First-principles data

formula	space group	case	functional	result
Ga2PAs	Pmn21	+1.6% uniaxial strain along [010]	GFN1-xTB (tight binding)	total energy per atom referenced to zero strain 1.555 meV atom⁻¹; uniaxial tensile stress (negative in compression) 1.351 GPa
ordered Mg0.5Zn0.5SnO3	R3	+1.2% biaxial strain in the (0001) plane	PBEsol	total energy per atom referenced to zero strain 3.100 meV atom⁻¹; mean in-plane stress (negative in compression) 3.971 GPa